DFT results

## Zr2TiAu (P4/mmm), +1.6% biaxial strain in the (100) plane
EAM (force field) results
lowest optical phonon at the zone centre (negative if imaginary): 63.59 cm⁻¹

## cubic Li2HgSe (Fm-3m, #225)
vdW-DF results
lowest optical phonon at the zone centre (negative if imaginary): 81.30 cm⁻¹

## bridgmanite (MgSiO3) (Pnma, #62)
rigid-ion Morse (force field) results
lowest optical phonon at the zone centre (negative if imaginary): 172.2 cm⁻¹

## Heusler FeCo2Ge (Fm-3m, #225)
DFT (PBEsol) results
lowest optical phonon at the zone centre (negative if imaginary): 210.3 cm⁻¹

## rock-salt InSe, ε_biax = +0.75% in the (001) plane
PET-OMAD-S (machine-learned potential) results
lowest optical phonon at the zone centre (negative if imaginary): 90.37 cm⁻¹

## tetragonal Ag2CuSbS4 (I-4, #82)
DFT (r2SCAN) results
lowest optical phonon at the zone centre (negative if imaginary): 26.49 cm⁻¹
mean lattice thermal conductivity at 300 K: 0.684 W/(m K)
lattice thermal conductivity across the c axis at 300 K: 0.702 W/(m K)
lattice thermal conductivity along the c axis at 300 K: 0.648 W/(m K)
mean lattice thermal conductivity at 300 K with a single isotope of each element: 0.685 W/(m K)

## trigonal MgCd3S3Se (P3m1, #156)
DFT (PBEsol) results
lowest optical phonon at the zone centre (negative if imaginary): 31.29 cm⁻¹

## hexagonal close-packed Ru, +3% strain along the [11-20] axis, no transverse cell relaxation
hybrid DFT (HSE06) results
lowest optical phonon at the zone centre (negative if imaginary): 208.1 cm⁻¹